DFT results

We ran r2SCAN+U+rVV10 on Hg2MnF6 [P2/c] and found that its maximum atomic magnetic moment μ_max is 4.24 μ_B, its net magnetization is 0.00 T and its magnetic energy difference ΔE = E_other − EFM (lowest-energy other order) is -2 meV per magnetic atom.
When LaCuSiTe4 [P2/c] is calculated with r2SCAN+rVV10, the average volume per atom is 31 Å³/atom.